{"formula": "a-Bi-Al-Hf-O (cation ratio Bi:Al:Hf = 40:34:26)", "xc": "r2SCAN with HSE06's shift", "remark": "a learned potential made the glass", "calculated Tauc gap [eV]": 3.546, "refractive index at 633 nm": 2.166}
{"formula": "amorphous Zr-doped La2O3 (17 cation % Zr)", "xc": "r2SCAN with HSE06's shift", "remark": "a learned potential made the glass", "calculated Tauc gap [eV]": 4.968, "refractive index at 633 nm": 2.107}
{"formula": "a-B-Si-Al-O (cation ratio B:Si:Al = 37:37:26)", "xc": "r2SCAN with HSE06's shift", "remark": "a learned potential made the glass", "calculated Tauc gap [eV]": 7.221, "refractive index at 633 nm": 1.482}
{"formula": "a-Si27.3Ca10.8B5.2O23.2N33.4", "xc": "r2SCAN with HSE06's shift", "remark": "a learned potential made the glass", "calculated Tauc gap [eV]": 4.831, "refractive index at 633 nm": 1.841}